First-principles data

r2SCAN meta-GGA predicts that K3AuI2 (I4/mmm) has an E_f of -1.29 eV per atom. r2SCAN meta-GGA predicts that VMoSi2Ge2 (Cm) has an E_f of -0.23 eV per atom. DFT (PBEsol) gives Na2MgI4 (I4/mmm) an E_f of -1.20 eV per atom. PET-OMAD-S (machine-learned potential) predicts that MgHg2ZnSe4 (R3m) has an E_f of -0.55 eV per atom. DFT (PBEsol) predicts that K3BrCl2F6 (C2/m) has an E_f of -1.77 eV per atom. PET-MAD-S 1.6 (machine-learned potential) gives Sn3Se2Te (C2/c) an E_f of -0.36 eV per atom. AM05 gives Al8Si (I4/mmm) (remark: doubtful: it includes the strain energy of another functional's geometry) an E_f of 0.02 eV per atom. HSE06 hybrid DFT gives Nb4B2SnAs (P-6m2) (remark: doubtful: it includes the strain energy of another functional's geometry) an E_f of -0.71 eV per atom. AM05 gives TaRh2 (Cmmm) (remark: doubtful: it includes the strain energy of another functional's geometry) an E_f of -0.59 eV per atom. DFT-LDA predicts that CuSn3O4 (Pmm2) has an E_f of -1.15 eV per atom. HSE06 hybrid DFT gives Ca4Zn (I4/mmm) an E_f of -0.07 eV per atom. r²SCAN+rVV10 predicts that KAgCdS2 (P2/c) (remark: doubtful: it includes the strain energy of another functional's geometry) has an E_f of -0.82 eV per atom.